Computed values

1. O/Ru(0001) at θ = 1/4 ML, hcp hollow sites, (2×2), band of the Ru-O stretch of O bonded to C and three Ru (2 modes per cell) at the reacting site after the step MeOH → OMe* + H* (MeOH dissociates at a bond to H), 1.0 nm² cell: PBEsol (remark: not checked against measurements; the product may have lower forms) absolute IR intensity A per cell (E-field perpendicular to the surface) 0.9 km/mol
2. amorphous gallium zinc oxide with an atomic Ga:Zn ratio of 1:2, O atom (neighbours Zn at 1.94 Å (which has 3 O), Ga at 1.95 Å (4 O), Zn at 2.02 Å (4 O), Zn at 2.14 Å (5 O); 3.47 Å from the defect) at an O vacancy (charge +2; the missing O was bonded to 1 Ga and 3 Zn; nearest metals Zn at 2.3 Å, Zn at 2.4 Å, Zn at 2.7 Å, Ga at 3.0 Å and Ga at 3.5 Å), 1 eV broadening, energy scale calibrated to ZnO's measured peak: LAK with a full core hole on r²SCAN geometries (remark: not checked against measurements; a learned potential made the glass) O K-edge σ_abs at peak 1 of 4 0.95 Mb, O K-edge absorption cross section at the 2nd of 4 peaks 1.07 Mb, σ_peak (O K-edge XAS, peak 3 of 4) 0.85 Mb, maximum cross-section of the 4th of 4 peaks in the O K-edge absorption spectrum 0.45 Mb
3. HfZrO4 in Pc, F substitutional on O adjacent to an Al substitutional on Zr, an ordered alloy, in its lowest form at each charge: r²SCAN (remark: not checked against measurements) defect relaxation volume in charge state -2 at EF = E_VBM 2.5 Å³, relaxation volume of the defect with charge -2, electron chemical potential at the CBM -1.7 Å³, strain derivative of the defect formation energy, dE_f/dε, for biaxial tension in the (001) plane, q = -2, EF at the VBM 2 meV/%, ∂E_form/∂ε for [100] uniaxial loading with free lateral relaxation, tensile strain positive, charge -2, Fermi energy at the VBM 17 meV/%
4. V_O + 2 F near the a-ZrO2/a-SiO2 interface, 0.3 Å into the amorphous ZrO2 from interface 1: HSE06 (remark: one site in one model; a lower structure may be missing; not checked against measurements) energy released on binding 2 free F atoms, for EF = E_VBM of amorphous ZrO2 4.20 eV, E_bind(2 F) referenced to free atoms, positive for binding, at EF = midgap of a-ZrO2 9.27 eV
5. a-InGaZnO (In:Ga:Zn = 1:1:2), O atom (bonded to 2 Ga and 1 Zn; 2.76 Å from the defect) at an O vacancy holding one H (charge -1; as H on metal; the missing O was bonded to 1 Ga and 2 Zn; nearest metals Zn at 1.6 Å, Ga at 1.7 Å, Zn at 2.1 Å, Zn at 3.2 Å and Ga at 3.3 Å): r²SCAN (remark: not checked against measurements; a learned potential made the glass; it may ionize in a larger cell; metals trap two of the electrons, and in HSE06 such forms are almost never as stable as charge +1; without the cell's charged background, about 0.2 eV higher per unit of positive charge; with the core hole its sign may differ) O 1s binding energy shift in the initial-state approximation, relative to the O mean in the pristine film 0.14 eV, O 1s binding energy shift in the initial-state approximation, relative to the same atom without the defect -0.19 eV
6. Ge(110):H (1 H per top Ge), etch step (*Ge)(*GeH)2Ge• + Cl2(g) → (*Ge)(*GeH)2GeCl + Cl(g) (the dangling bond taking Cl from Cl2), 1.36 nm² cell: rev-vdW-DF2//r²SCAN+rVV10 (remark: not checked against measurements; other bonds change too) desorption energy E_des of the volatile product 1.69 eV
7. amorphous Al2O3 with 7.2 OH groups/nm², O atom (bonded to H and P; accepting an H bond from O, donating an H bond to O) of intact adsorbed BuPO3H2, coverage 0.45 per nm²: r²SCAN on r²SCAN+rVV10 geometries (remark: one small patch, and a learned potential made the glass; the surface is metastable, as it has a lower form) ground-state QTAIM charge of O -1.48 e, final-state Bader charge of O, including the core-hole charge -0.88 e, increase in the adsorbate's Bader electron population with the core hole (an overestimate of the charge transfer) 0.16
8. MgO in Fm-3m, Al on Mg's site next to N on O's site, in its lowest form at each charge: HSE06 (remark: the pair may not be bound; not checked against measurements) defect relaxation volume in charge state +2 at EF = E_VBM 2.8 Å³, relaxation volume of the defect with charge +2, electron chemical potential at the CBM 23.4 Å³